{"compound": "2H-MoSe2:Cl (P63/mmc, 6.25% Se-site substitution, [Cl] = 2.0×10²¹ cm⁻³)", "system": "bulk layered crystal, periodic array of neutral dopants, at the undoped r2SCAN+rVV10 lattice, site symmetry 3m", "method": "r2SCAN+rVV10", "remark": "not checked against measurements", "mean radius R1 of the first coordination shell of Cl [Å]": 2.529, "distance of Cl from the ideal lattice position [Å]": 0.03, "average bond length of the replaced host atom before doping [Å]": 2.530}
{"compound": "SnO2:Cl (P42/mnm, 2.08% of the O sublattice, [Cl] = 1.1×10²¹ cm⁻³)", "system": "periodic array of neutral dopants, at the undoped r2SCAN lattice, site symmetry mm2", "method": "r²SCAN", "remark": "not checked against measurements; another form is close in energy, and other methods may prefer it", "mean radius R1 of the first coordination shell of Cl [Å]": 2.378, "shortest nearest-neighbour bond length at the chlorine atom [Å]": 2.338, "max. Cl NN distance [Å]": 2.398, "distance of Cl from the ideal lattice position [Å]": 0.08, "average bond length of the replaced host atom before doping [Å]": 2.064, "mean linear strain ε_lin if the fixed-cell constraint were released [%]": 0.740}